Simulation summary

When Re on the Al site (ReAl) in zinc-blende aluminum antimonide is calculated with DD-RSH-CAM, the distance from the Re atom to its nearest neighbour, Sb (charge +1) is 2.66 Å, the displacement of the Re atom from the lattice site (charge +1) is 0.04 Å, the distance from the Re atom to its nearest neighbour, Sb (charge 0) is 2.59 Å, the displacement of the Re atom from the lattice site (charge 0) is 0.04 Å, the distance from the Re atom to its nearest neighbour, Sb (charge -1) is 2.58 Å and the displacement of the Re atom from the lattice site (charge -1) is 0.13 Å.